First-principles data

compound, symmetry, case, method, remark, calculated energy band gap [eV]
Ni6AlS2, "I4mm, tetragonal", -, PBEsol+DMFT, -, 0.0
NiSiS, Pca21, -, PBEsol+DMFT, -, 0.5
Nb2ZrSe4Te2, "P-3m1, trigonal", -, vdW-DF2, -, 0.0
9R-barium ruthenate, -, (0001) in-plane biaxial strain of -1%, DFT (PBEsol), -, 0.0
Sr2VNbO6, "C2/m, monoclinic", FM spin arrangement, HSE06 hybrid DFT, doubtful, 0.5
Tl4MnSnF12, "R-3m, rhombohedral", -, DFT (PBEsol), -, 2.1
Pt5S8Se2, P-3m1, +2% uniaxial strain along [1-100], HSE06+D3, -, 0.9
Hf2Nb3Te4, "Cm, monoclinic", applied [001]–[010] shear of +2.4%, HISS, -, 0.0
SrRhNiBiSb, "P4/nmm, tetragonal", -, r²SCAN-L, -, 0.0
Ba3ZnP2O, P4/mmm, at 4.5 GPa, ωB97X, -, 5.5
HfZrVTe6, "Cm, monoclinic", -, HSE06 hybrid DFT, -, 0.0
Pb8S5SeTe2, "P2/m, monoclinic", -, r²SCAN50, -, 2.5